{"formula": "rhombohedral AlCo7KAs24", "sg": "R3", "xc": "DFT (r2SCAN)", "elastic shear modulus [GPa]": 85, "Young's modulus [GPa]": 202}
{"formula": "perovskite SrGeO3", "xc": "DFT (r2SCAN)", "elastic shear modulus [GPa]": 136, "Young's modulus [GPa]": 331}
{"formula": "tetragonal Rh2NiLu3", "sg": "P4/mmm", "xc": "DFT (r2SCAN)", "elastic shear modulus [GPa]": 49, "Young's modulus [GPa]": 130}
{"formula": "Li3GdI6", "sg": "C2/m", "xc": "DFT (r2SCAN)", "elastic shear modulus [GPa]": 8, "Young's modulus [GPa]": 20}
{"formula": "Li2YPt3", "sg": "P6/mmm", "xc": "DFT (r2SCAN)", "elastic shear modulus [GPa]": 54, "Young's modulus [GPa]": 141}
{"formula": "Zn3Ge2Se4S3", "sg": "C2221", "xc": "DFT (r2SCAN)", "elastic shear modulus [GPa]": 24, "Young's modulus [GPa]": 60}
{"formula": "monoclinic VCuRb2Te2Se2", "sg": "C2/c", "xc": "DFT (PBEsol)", "elastic shear modulus [GPa]": 7, "Young's modulus [GPa]": 19}
{"formula": "tetragonal InTiRh2", "sg": "P4/mmm", "xc": "DFT (r2SCAN)", "elastic shear modulus [GPa]": 57, "Young's modulus [GPa]": 155}
{"formula": "hexagonal SrO", "sg": "P63/mmc", "observed": "SrO (Fm-3m): Young's modulus 142.3 GPa (300 K, Hill average of single-crystal elastic constants); SrO (rock salt, Fm-3m): shear modulus 59.1 GPa (single crystal, 298 K, Hill average from single-crystal constants, ultrasonic pulse)", "xc": "DFT (r2SCAN)", "elastic shear modulus [GPa]": 53, "Young's modulus [GPa]": 133}
{"formula": "tetragonal In2CdGeP4", "sg": "I-42m", "xc": "r2SCAN+rVV10", "elastic shear modulus [GPa]": 36, "Young's modulus [GPa]": 93}
{"formula": "tetragonal GaTlTe2", "sg": "I4/mcm", "xc": "r2SCAN+rVV10", "elastic shear modulus [GPa]": 17, "Young's modulus [GPa]": 43}
{"formula": "orthorhombic Si5O4N4", "sg": "Pca21", "xc": "DFT (r2SCAN)", "elastic shear modulus [GPa]": 89, "Young's modulus [GPa]": 222}